## TaWV2Ge2 (No. 99)
optB88-vdW results
remark: doubtful: the cell and its end members may not have kept one structure
energy relative to the composition-weighted average of TaVGe and WVGe in their P4/nmm forms: 5.149 meV atom⁻¹